Computed values

[r²SCAN] monoclinic CGe5Si3Sn3 (Cm), Sn_Si⁰ (site 1 of 3), 36-atom cell: DOS within ~0.4 eV of EF = 0.039 states/eV per atom
[HSE] trigonal hafnium zirconium tantalum nitride (Hf3Zr2TaN6) (P3m1), P_N (site 1 of 6), 16.7% P: DOS within ~0.4 eV of EF = 0.234 states/eV per atom
[mBEEF] hexagonal Ti5Sn3 intermetallic (P6_3/mcm), Mn_Ti (15-fold site), 1 in 20: DOS within ~0.4 eV of EF = 0.776 states/eV per atom, degree of spin polarisation around EF = 2.60 %, net magnetic moment of the simulation cell (spin only) = 4.002 Bohr magnetons, highest spin moment of any atom = 3.897 Bohr magnetons
[LDA] tetragonal scandium tin nitride (Sc4Sn2N) (I4/mmm): DOS within ~0.4 eV of EF = 0.650 states/eV per atom
[r²SCAN] Zr2Cr3Si (P63/mmc), neutral Zr vacancy, 36-atom cell: DOS within ~0.4 eV of EF = 0.864 states/eV per atom
[r2SCAN+SOC] monoclinic Ca3Pd7Ag2 intermetallic (C2/m), Ag_i⁰, 36-atom cell: DOS within ~0.4 eV of EF = 0.401 states/eV per atom
[r2SCAN+SOC] trigonal CN3Nb4Ta4 (P3m1), Sb_Ta (site 2 of 4), 1 in 16: DOS within ~0.4 eV of EF = 0.426 states/eV per atom
[GGA-PBEsol] orthorhombic chromium iron aluminum boride (CrFe2AlB4) (Pmmm), Zn_Al, 1 in 4: DOS within ~0.4 eV of EF = 0.484 states/eV per atom, degree of spin polarisation around EF = -7.26 %, net magnetic moment of the simulation cell (spin only) = 9.758 Bohr magnetons, highest spin moment of any atom = 1.141 Bohr magnetons